With r2SCAN+rVV10, we obtain for the etch step (*Ge)GeH2(OH) + HCl(g) → *GeH + GeH2Cl(OH)(g) (HCl breaking the last Ge-Ge back bond) on Ge(111), with one H on each top Ge atom (1.25 nm² cell) a zero-point correction to the activation barrier (from the adsorbed state) of -0.06 eV, a zero-point correction to the transition-state energy (relative to the separated reactants) of -0.02 eV, a zero-point correction to the adsorption energy before reaction of 0.04 eV and a zero-point correction to the reaction energy (from the separated reactants to the separated products) of 0.04 eV.

With r2SCAN+rVV10, we obtain for the ligand transfer F* + Htfac → tfac* + HF (tfac = trifluoroacetylacetonate), which hands tfac to a top Zn atom (originally bonded to 4 F and 1 O) on fluorinated w-ZnO(101̄0) (11.9 F/nm²) (1.34 nm² surface cell) (remark: the surface is metastable, as it has a lower form) a zero-point correction to the activation barrier (from the adsorbed state) of -0.05 eV, a zero-point correction to the transition-state energy (relative to the separated reactants) of -0.04 eV, a zero-point correction to the adsorption energy before reaction of 0.01 eV and a zero-point correction to the reaction energy (from the separated reactants to the separated products) of -0.11 eV.

Calculations on the reaction Y-O-H* + SiCl4 → Y-O-SiCl3* + HCl (next cycle's ligand exchange; following O-H* + YCp3 → O-Y(C5H5)2* + CpH and then O-Y(C5H5)2* + H2O → O-Y(C5H5)(OH)* + CpH and then O-Y(C5H5)(OH)* + H2O → O-Y(OH)2* + CpH; the grafted Y is bonded to three O and one OH of the surface) on α-cristobalite SiO2(101) with 4.9 single silanols per nm² (1.63 nm² cell) with r2SCAN+rVV10 (remark: a surface group had already gained or lost an atom, unlike in the equation; the starting fragment isn't quite the equation's) yield a zero-point correction to the activation barrier (from the adsorbed state) of -0.05 eV, a zero-point correction to the transition-state energy (relative to the separated reactants) of 0.03 eV, a zero-point correction to the adsorption energy before reaction of 0.08 eV and a zero-point correction to the reaction energy (from the separated reactants to the separated products) of -0.07 eV.

With r2SCAN+rVV10, we obtain for the ligand transfer F* + SiHCl(CH3)2 → H* + SiFCl(CH3)2, which hands H to a top Al atom (originally bonded to 4 F and 2 O) on AlOF (amorphous) (1.39 nm² surface cell) (remark: one site of one small amorphous model; the starting site has a lower form) a zero-point correction to the activation barrier (from the adsorbed state) of -0.01 eV, a zero-point correction to the transition-state energy (relative to the separated reactants) of 0.02 eV, a zero-point correction to the adsorption energy before reaction of 0.03 eV and a zero-point correction to the reaction energy (from the separated reactants to the separated products) of -0.01 eV.

With r2SCAN+rVV10, we obtain for the reaction NH2* + MeOH → OMe* + NH3 (surface group's replacement) on NH₂/H-terminated GaN(101̄0) (one NH₂ per surface Ga, one H per surface N) (0.99 nm² supercell) a zero-point correction to the activation barrier (from the adsorbed state) of 0.02 eV, a zero-point correction to the transition-state energy (relative to the separated reactants) of 0.06 eV, a zero-point correction to the adsorption energy before reaction of 0.04 eV and a zero-point correction to the reaction energy (from the separated reactants to the separated products) of -0.04 eV.

With r2SCAN+rVV10, we obtain for the reaction O-Zr(C5H5)(NMe2)2* → O-ZrH(C5H5)(NMe2)* + MeN=CH2 (β-hydride elimination; following O-H* + ZrCp(NMe2)3 → O-Zr(C5H5)(NMe2)2* + HNMe2; the grafted Zr is bonded to two O of the surface) on hydroxylated (1̄11) surface of monoclinic ZrO₂, bearing 4.5 bridging OH groups per square nanometre (1.33 nm² surface cell) (remark: the saddle may be that of another motion) a zero-point correction to the activation barrier of -0.15 eV.

Calculations on the reaction C2H5* → H* + C2H4(g) (β-hydride elimination; the group's β H atom goes to a surface Sb atom that is bonded to its site) at two bonded surface atoms (Al-C2H5 and bare Sb) on otherwise clean (110)-oriented AlSb surface (1.61 nm² surface cell) with r2SCAN+rVV10 yield a zero-point correction to the activation barrier of -0.21 eV and a zero-point correction to the reaction energy (to the separated products) of -0.19 eV.

With r2SCAN+rVV10, we obtain for the etch step (*N)(*O)2Si(NH2) + HF(g) → (*N)(*O)2SiF + NH3(g) (HF replacing NH2, with a neighbouring group of the surface as the proton's relay) on amorphous Si2N2O with 1.7 NH2, 3.4 OH and 3.4 NH per nm² (at the Si that starts bonded to O at 1.63, O at 1.64, N at 1.71 and N at 1.72 Å, whose 1.71 Å bond breaks, 1.18 nm² cell) (remark: one patch of a glass that a learned potential made; one site of one small amorphous model; the surface is metastable, as it has a lower form) a zero-point correction to the activation barrier (from the adsorbed state) of 0.05 eV, a zero-point correction to the transition-state energy (relative to the separated reactants) of 0.15 eV and a zero-point correction to the adsorption energy before reaction of 0.09 eV.

With r2SCAN+rVV10, we obtain for the etch step (*N)3Si(OH) + H2O(g) + H2O(g) → (*N)2Si(OH)2 + *NH + H2O(g) (H2O breaking the Si-N back bond, with a second H2O as the proton's relay) on amorphous Si₃N₄ functionalized with NH₂ (4.3/nm²) and NH (4.3/nm²) (1.16 nm² slab cell, reaction at the Si with starting bonds of 1.65 Å to O and 1.73, 1.78 and 1.79 Å to N, of which the 1.78 Å one is cleaved) (remark: one patch of a glass that a learned potential made; one site of one small amorphous model; the surface is metastable, as it has a lower form) a zero-point correction to the activation barrier (from the adsorbed state) of -0.12 eV, a zero-point correction to the transition-state energy (relative to the separated reactants) of 0.10 eV and a zero-point correction to the co-adsorption energy of both molecules before reaction of 0.22 eV.

Calculations on the reaction O-H* + O-Sn(NMe2)3* → (O)2Sn(NMe2)2* + HNMe2 (later ligand exchange; following O-H* + Sn(NMe2)4 → O-Sn(NMe2)3* + HNMe2; the grafted Sn is bonded to two O and one OH of the surface) on (001) surface of monoclinic HfO₂, hydroxylated with 7.6 bridging OH per nm² (1.06 nm² supercell) with r2SCAN+rVV10 yield a zero-point correction to the activation barrier of -0.08 eV and a zero-point correction to the reaction energy (to the separated products) of 0.00 eV.

With r2SCAN+rVV10, we obtain for the ligand transfer O* + PCl3 → O-PCl2* + Cl*, which hands Cl to a top Mg atom (originally bonded to 5 O) on adsorbate-free MgO(100) (1.41 nm² surface cell) (remark: the saddle covers only a later part of the step; the saddle may be that of another motion) a zero-point correction to the activation barrier (from the adsorbed state) of 0.01 eV and a zero-point correction to the transition-state energy (relative to the separated reactants) of 0.03 eV.

With r2SCAN+rVV10, we obtain for the reaction PH3(g) → PH2* + H* (dissociative adsorption; PH2 goes to the Al atom and H to the N atom) at two bonded surface atoms (bare Al and bare N) on pristine AlN(112̄0) (1.07 nm² supercell) a zero-point correction to the activation barrier (from the adsorbed state) of -0.12 eV, a zero-point correction to the transition-state energy (relative to the separated reactants) of -0.03 eV, a zero-point correction to the adsorption energy before reaction of 0.09 eV and a zero-point correction to the reaction energy (from the separated reactants to the product) of 0.11 eV.

With r2SCAN+rVV10, we obtain for the reaction B(CH3)3(g) → B(CH3)2* + CH3* (dissociative adsorption; the two halves go to the two atoms of one dimer) at whichever two nearby dimer atoms give the lowest path (bare Si and bare Si) on clean Si(001)-2×1 (2.36 nm² cell) a zero-point correction to the activation barrier (from the adsorbed state) of -0.01 eV, a zero-point correction to the transition-state energy (relative to the separated reactants) of 0.02 eV, a zero-point correction to the adsorption energy before reaction of 0.03 eV and a zero-point correction to the reaction energy (from the separated reactants to the product) of 0.02 eV.

Calculations on the etch step (*Cl)(*SbCl)GaCl2 → the surface without it + GaCl3(g) (GaCl3 leaving; once the site has reacted with 3 Cl2) on bare GaSb(110) (1.58 nm² cell) with r2SCAN+rVV10 (remark: it's only for a move to another site; other bonds change too; the saddle may be that of another motion) yield a zero-point correction to the activation barrier (from an intermediate) of -0.01 eV.

Calculations on the reaction AsH2C(CH3)3(g) → AsHC(CH3)3* + H* (dissociative adsorption; AsHC(CH3)3 goes to the Ga atom and H to the As atom) at two top atoms that face each other across a trough (bare Ga and bare As) on clean GaAs(110) (1.35 nm² cell) with r2SCAN+rVV10 yield a zero-point correction to the activation barrier (from the adsorbed state) of -0.09 eV, a zero-point correction to the transition-state energy (relative to the separated reactants) of -0.07 eV, a zero-point correction to the adsorption energy before reaction of 0.02 eV and a zero-point correction to the reaction energy (from the separated reactants to the product) of -0.01 eV.

With r2SCAN+rVV10, we obtain for the reaction H* + H* → H2(g) (recombinative desorption) at two bonded surface atoms (Sc-H and N-H) on otherwise clean (101̄0)-oriented GaN surface (1.32 nm² surface cell) a zero-point correction to the activation barrier of -0.07 eV and a zero-point correction to the reaction energy (to the separated products) of -0.16 eV.